gas-phase reaction SiMe2(OH)2 → SiMe(OH)2 + Me by r²SCAN-D4//PBE0-D3(BJ) -> bond dissociation enthalpy at 298 K 366.8 kJ/mol
6-atom cobalt cluster supported on bare β-Mo2N(001), lowest-lying isomer found, unreacted with the support by r²SCAN+rVV10 (remark: this method missed its lab check; rests on an intact structure that is metastable against reacting with the surface; the slab's magnetism may be an artefact; a cluster changed between flat and heaped in this method; the flat form isn't level) -> energy to split into adsorbed clusters of 4 and 2 atoms 0.62 eV, energy to split into adsorbed clusters of 3 and 3 atoms 0.37 eV
YAlGe [Cmcm], r2SCAN structure, axes a < c < b by r²SCAN with spin–orbit coupling + Boltzmann transport with a constant mean free path (remark: the same calculation in r2SCAN missed its lab check; a component's sign depends on the scattering that is assumed; so anisotropic that a polycrystal's value can lie far from the mean) -> ordinary weak-field Hall coefficient at 295 K (negative if electron-like) (field along a) 0.639 ×10⁻¹⁰ m³/C, ordinary weak-field Hall coefficient at 295 K (negative if electron-like) (field along b) 0.250 ×10⁻¹⁰ m³/C, ordinary weak-field Hall coefficient at 295 K (negative if electron-like) (field along c) 10.9 ×10⁻¹⁰ m³/C, ordinary weak-field Hall coefficient at 295 K (negative if electron-like) (averaged over directions) 3.94 ×10⁻¹⁰ m³/C
(001)-oriented SrRuO3/P4mm-BaTiO3/SrRuO3 heterostructure with SrO-terminated electrodes under short-circuit boundary conditions, 17 cation planes thick, ending in TiO2, cubic perovskite SrRuO3 strained to fit the film, abrupt single-domain model, with Hf in place of all the outermost cations at its top interface by PBEsol on r²SCAN+rVV10 geometries (remark: not checked against measurements; a band edge may be pinned at the Fermi level; such voltages were far off in lab checks, mostly with the wrong sign) -> built-in voltage (top electron barrier minus bottom, at zero displacement field) -0.08 V
clean (-111)-oriented monoclinic ZrO2 surface, N atom (in C2H6N; bonded to 2 C, and to Zr of the surface) of reacted Zr(NMe2)4 (split into C6H18N3Zr (on O and Zr) and C2H6N (on Zr)), θ = 0.75 nm⁻² by r²SCAN ΔSCF on r²SCAN+rVV10 geometries (remark: not checked against measurements; other products may be lower) -> core-level N 1s binding-energy shift (relative to N bonded to 2 C and Zr in gaseous Zr(NMe2)4) -0.66 eV, initial-state part of the N 1s shift (relative to N bonded to 2 C and Zr in gaseous Zr(NMe2)4) 0.43 eV, final-state (screening) part of the N 1s shift (relative to N bonded to 2 C and Zr in gaseous Zr(NMe2)4) -1.09 eV
hydrogen interstitial (H_i) in a-In-Ga-Zn-O with In:Ga:Zn = 4:2:3, realization no. 6 of the 168-atom cell by DD-PBE0 + transition-state theory with r²SCAN prefactors (remark: a learned potential made the glass; the activation energy is too high, to judge by measurements) -> activation energy of the defect's diffusivity (charge +1, 100 to 400 °C) 1.17 eV, log10 of the diffusivity's Arrhenius prefactor in cm²/s (charge +1, 100 to 400 °C) -1.2
gas-phase silylation reaction SiBr4 + SiH4 → SiH3SiBr3 + HBr by ωB97X-D3(BJ) -> reaction entropy at 298 K and 1 bar 22.9 J/(mol K), zero-point contribution to the reaction enthalpy -2.7 kJ/mol
a single Au adatom on TiN(111), with a full layer of O in the places of the next N by transition-state theory on rev-vdW-DF2 (remark: the same calculation in r2SCAN+rVV10 missed its lab check on barriers; the adatom is metastable, as it's lower once it enters or rearranges the surface; an idealized termination; the prefactor is assumed, and may be tenfold off; only a scale, as the barrier is under 3 kT) -> rate per path of hopping in the easiest direction (250 °C) 5.6e+11 s⁻¹, rate per path of hopping in the easiest direction (400 °C) 1.4e+12 s⁻¹
gaseous SH(NEtMe)⁺, doublet, cation of: (ethylmethylamido)hydridosulfur by ωB97X-D3(BJ) -> Hirshfeld charge on the S atom 0.32 e, Hirshfeld charge on the lone H on the central S 0.12 e, Hirshfeld charge on the ethylmethylamido ligand 0.56 e, Hirshfeld spin population on the S atom 0.40, Hirshfeld spin population on the lone H on the central S 0.01, Hirshfeld spin population on the ethylmethylamido ligand 0.59
α-cristobalite SiO2(101) with 2.4 OSiMe3 and 2.4 OH per nm², surface Si atom (bonded to O and 2 C, and to O of the adsorbate; 1.3 Å below the adsorbate-free surface's top heavy atom) beside reacted acetone (turned into C4H9O (with CH3 from the slab, on Si)), coverage 0.61 per nm² by r²SCAN ΔSCF on r²SCAN+rVV10 geometries (remark: its lab check passed, but had no case like this; one of several forms of this termination; other products may be lower) -> core-level Si 2p3/2 binding energy (from the vacuum level of the adsorbate-free surface, calibrated to one measured line) 106.07 eV, core-level Si 2p3/2 binding-energy shift (relative to the substrate's own line) -1.77 eV, initial-state part of the Si 2p3/2 shift (relative to the substrate's own line) -1.55 eV, final-state (screening) part of the Si 2p3/2 shift (relative to the substrate's own line) -0.22 eV
amorphous In-Ga-Zn oxide (In:Ga:Zn = 1:1:4), Zn atom (bonded to 4 O; 3.52 Å from the defect) at interstitial H (charge -1; as a hydroxyl; nearest metals Zn at 2.4 Å, Zn at 2.6 Å, Zn at 2.6 Å, Ga at 2.7 Å and In at 2.7 Å) by HSE06 on r²SCAN geometries (remark: such values missed their lab check; a learned potential made the glass; the structure isn't a minimum in HSE06; it may ionize in a larger cell; metals trap two of the electrons, and in HSE06 such forms are almost never as stable as charge +1) -> quadrupole coupling C_Q of ⁶⁷Zn 13.5 MHz
complex of one oxygen vacancy and 2 fluorine atoms near the a-HfO2/a-InGa3Zn2O8 interface, 1.0 Å deep in a-HfO2, measured from interface 1 by hybrid DFT (HSE06) (remark: one site in one model) -> net spin moment (charge state +2) 0.00 μB